Computed values

wurtz-kesterite ZnCu2GeS4; HSE06 hybrid DFT; calculated Eg 2.05 eV [measured: ZnCu2GeS4 (orthorhombic, Pmn21): band gap = 2.1 eV]
Hf2N (P42/mnm); HSE06 hybrid DFT; calculated Eg 0.00 eV
K3Tl(TeO3)2 (P3); HSE06 hybrid DFT; calculated Eg 3.88 eV
SnBe16Zn15Se32 (I-4); B3LYP; calculated Eg 2.28 eV